one CH4 molecule on free-standing monolayer h-BN with a ten-atom hole (two fused rings) whose 8 rim atoms each carry one H, the relaxed defect's two sides differ, and one is called the upper by r2SCAN+rVV10 (remark: r2SCAN+rVV10 missed its lab check on the few such cases measured) -> adsorption energy (in its physisorption well on the upper side on the way in, negative if bound) -0.136 eV, barrier to pass through the sheet from its deepest physisorption well 0.50 eV
H adatom on the mixed Si/Ti-terminated Ti₅Si₃(0001) surface, hydrogen in the energetically favored site, area density 2.1 nm⁻² by rev-vdW-DF2 (remark: this method missed its lab check on pure metals) -> ΔE_H = E(H*) − E(*) − ½ E(H₂, gas) -1.35 eV
one Ar atom on free-standing graphene with a Stone-Wales defect by r2SCAN+rVV10 (remark: r2SCAN+rVV10 missed its lab check on the few such cases measured) -> adsorption energy E_ads in the physisorbed state (negative when bound) -0.109 eV